- SiO$_2$(101) (α-cristobalite, 4.9 single silanols/nm²), reaction O-AlMe(OiPr)* + H2 → O-AlH(OiPr)* + CH4 (co-reactant's ligand exchange; following O-H* + AlMe2(OiPr) → O-AlMe(OiPr)* + CH4; the grafted Al is bonded to one O and one OH of the surface), slab area 1.63 nm² per cell: transition-state theory on r²SCAN+rVV10 (remark: this method missed its lab check on barriers) log10 of the reaction rate per free site (s⁻¹) from the gas phase at 1 Torr and 100 °C -21.6, log10 of the reaction rate per free site (s⁻¹) from the gas phase at 1 Torr and 200 °C -16.3, log10 of the reaction rate per free site (s⁻¹) from the gas phase at 1 Torr and 300 °C -12.9, log10 of the reaction rate per free site (s⁻¹) from the gas phase at 1 Torr and 400 °C -10.5